Computed values

- Sc3Y2LaO9 [P1, no. 1], calcium atom occupying an yttrium lattice site (site 1 of 2), 1 in 4: mBEEF (remark: doubtful: it includes the strain energy of another functional's geometry) substitutional energy 3.8 eV
- Al3CuNi3Pt [P4mm, no. 99], cobalt atom occupying a platinum lattice site, 1 in 4: LDA density of states within about 0.4 eV of the Fermi energy 0.458 states/eV per atom